DFT results

oxygen vacancy near the a-ZrO₂/a-SiO₂ interface (within a-ZrO₂, 5.6 Å beyond interface 1, first shell of 3 Zr) was studied in HISS (remark: one site in one model; shallow levels aren't counted; a lower structure may be missing), where its thermodynamically stable charge state with E_F at the valence band maximum of amorphous ZrO₂ equals 2 e and its defect charge state with the Fermi level at the conduction band edge of amorphous ZrO₂ equals 0.00 e.
Within HISS, oxygen vacancy near the a-ZrO₂/a-Al₂O₃ interface (interface 2, depth 1.1 Å into a-Al₂O₃, CN(Al) = 2, CN(Zr) = 1) (remark: one site in one model; shallow levels aren't counted; a lower structure may be missing) is found to have a thermodynamically stable charge state with E_F at the valence band maximum of amorphous ZrO₂ of 2 e and a defect charge state with the Fermi level at the conduction band edge of amorphous ZrO₂ of 0.00 e.